| Formula | Case | Method | Remark | Result |
|---|---|---|---|---|
| Lu on W's site in free-standing monolayer 2H-WSe2 | - | HSE06 | such sites, shapes and spins missed their lab check | net spin magnetic moment (q = -2) 1 μ_B; d_min(Lu–Se) in charge state -2 2.66 Å; QB(Lu) at q = -2 1.68 e |
| H interstitial near the SiO2/4H-SiC(1-100) interface | amorphous SiO2 layer, 1.8 Å away from interface 2, bonded to 1 oxygen when the charge is +1 and to 1 carbon when it is -1 | HSE06 | one site in one model; the H stays a proton, with its electrons on the stack's own atoms | M_tot (spin) for charge state 0 1 μ_B; shortest bond length of the H atom, to O, charge state 0 0.969 Å; net atomic charge on the H atom from IAO population analysis, charge state 0 0.39 e; largest Hirshfeld-projected spin on any one atom, an C atom, charge state 0 0.58 μ_B |
| oxygen vacancy with added NH near the interface of amorphous SiO2 on β-Ga2O3(-201) | interface 1, 1.0 Å deep in β-Ga2O3 | HSE06 | one site in one model; the passivant doesn't stay bonded at the defect | M_tot (spin) for charge state 0 0.00 μ_B |
| an O vacancy near the interface of amorphous La2O3 on amorphous HfO2 | 2.2 Å into the amorphous HfO2 from interface 2, at a site bonded to 4 Hf | HSE06 | one site in one model; the defect moves or rebonds away from this site | M_tot (spin) for charge state +2 0.00 μ_B; nearest Hf–Hf spacing across the vacancy for q = +2 3.31 Å |
| an O vacancy with added H near the interface of Al2O3 on cation-terminated In0.5Ga0.5As(001) | 0.1 Å into the In0.5Ga0.5As from interface 1, the upper cation-terminated (001) face of In0.5Ga0.5As against Al2O3 | HSE06 | one site in one model; the passivant doesn't stay bonded at the defect | M_tot (spin) for charge state -1 0.00 μ_B; shortest bond length of the H atom, to O, charge state -1 0.974 Å; net atomic charge on the H atom from IAO population analysis, charge state -1 0.37 e |
| N on O's site near the interface of SiO2 on the polar faces of GaN | 1.2 Å into the amorphous SiO2 from interface 2, the N face, (000-1), of GaN against SiO2, at a site bonded to 2 Si | HSE06 | one site in one model | M_tot (spin) for charge state -1 0.00 μ_B; shortest bond length of the N atom, to Si, charge state -1 1.713 Å; net atomic charge on the N atom from IAO population analysis, charge state -1 -1.13 e |
| interstitial H near the Si3N4/Si(111) interface | amorphous Si3N4 layer, 0.8 Å away from interface 2, bonded to 1 nitrogen when the charge is +1 and to 1 silicon when it is -1 | HSE06 | one site in one model | M_tot (spin) for charge state +1 0.00 μ_B; shortest bond length of the H atom, to N, charge state +1 1.028 Å; net atomic charge on the H atom from IAO population analysis, charge state +1 0.33 e |
| regular Si-Si bond with added NH near the interface of SiO2 on Si(001) | d_int = 0.2 Å (in a-SiO2, from interface #2) | HSE06 | one site in one model | M_tot (spin) for charge state 0 0.00 μ_B |
| N replacing O, plus added H, near the interface of an amorphous Al2O3 layer on amorphous InGaZnO4 | d_int = 6.5 Å (in a-InGaZnO4, from interface #1) | HSE06 | one site in one model | M_tot (spin) for charge state +1 1 μ_B; largest Hirshfeld-projected spin on any one atom, an N atom, charge state +1 0.68 μ_B |
| a Ga vacancy near the interface of SiO2 on the polar faces of Al0.25Ga0.75N | 5.8 Å into the Al0.25Ga0.75N from interface 1, the metal face, (0001), of Al0.25Ga0.75N against SiO2, at a site bonded to 4 N | HSE06 | one site in one model; a broken-symmetry spin state | M_tot (spin) for charge state +1 0.00 μ_B; nearest N–N spacing across the vacancy for q = +1 3.60 Å; largest Hirshfeld-projected spin on any one atom, an N atom, charge state +1 -0.76 μ_B |
| interstitial hydrogen near the interfaces of a ZrO2/SiO2 bilayer dielectric on Si(001) | 0.7 Å into amorphous SiO2 from interface 2, the first SiO2/ZrO2 interface, bonded to 1 O at charge +1 and to 2 Zr at charge -1 | HSE06 | one site in one model | M_tot (spin) for charge state +1 0.00 μ_B; shortest bond length of the H atom, to O, charge state +1 0.967 Å; net atomic charge on the H atom from IAO population analysis, charge state +1 0.42 e |
| Ga vacancy plus 3 H near the interface of Al2O3 on GaN(0001) | 0.8 Å into the GaN from its (0001) gallium-face interface with Al2O3 (interface 1) | HSE06 | one site in one model; the defect moves or rebonds away from this site; its depth differs with its charge | M_tot (spin) for charge state +6 0.00 μ_B |
| interstitial nitrogen near the interface between amorphous Al2O3 and the underlying amorphous InGaZn4O7 | d = 1.7 Å into a-InGaZn4O7 (interface 1), coordination 1 Al + 2 O for charge +3 and 1 O + 3 Zn for charge -1 | HSE06 | one site in one model; its depth differs with its charge | M_tot (spin) for charge state +3 0.00 μ_B; shortest bond length of the N atom, to O, charge state +3 1.211 Å; net atomic charge on the N atom from IAO population analysis, charge state +3 0.38 e |
| Ge vacancy with added 3 H near the interface of pseudomorphic Si0.5Ge0.5 on Si(001) | within Si0.5Ge0.5, 3.5 Å from interface no. 1 | HSE06 | one site in one model | M_tot (spin) for charge state +1 0.00 μ_B |
| O vacancy with 2 La in place of 2 Hf beside it near the interface of orthorhombic HfO2(100) on amorphous SiO2 | in orthorhombic HfO2, 0.7 Å from interface 1 | HSE06 | one site in one model | M_tot (spin) for charge state 0 0.00 μ_B |
| N replacing O near the interface between an Al2O3 overlayer and Al0.25Ga0.75N(0001) | depth 1.7 Å in a-Al2O3 from interface 2 with the N face (000-1) of Al0.25Ga0.75N, site with 3 Al neighbours | HSE06 | one site in one model; the defect moves or rebonds away from this site | M_tot (spin) for charge state -1 0.00 μ_B; shortest bond length of the N atom, to H, charge state -1 1.026 Å; net atomic charge on the N atom from IAO population analysis, charge state -1 -1.00 e |